{"compound": "La8Co3Zn2", "space_group": "P2/m", "method": "r²SCAN", "Bader volume averaged over La sites [Å³]": 29.2, "Bader volume averaged over Co sites [Å³]": 26.4, "Bader volume averaged over Zn sites [Å³]": 34.3}